Computed values

Q: What does r2SCAN meta-GGA give for Co₃MgZn₂ in P3m1 (remark: the magnetic order is undecided)?
A: The magnetic moment is 0.91 μB/atom.

Q: What does r²SCAN+rVV10 give for Sn2WO7 in P1?
A: The volume per atom is 11.9 Å^3/atom.

Q: What does r2SCAN meta-GGA give for Fe₂Rh₃Si in P-3m1?
A: The magnetic moment is 0.00 μB/atom.

Task: estimate the r2SCAN meta-GGA result for Cu₃Ga₄LiS₈ in P-4 (remark: the crystal is unstable).
Answer: energy release (−ΔE) on reactive uptake of O₂ 4.47 eV per molecule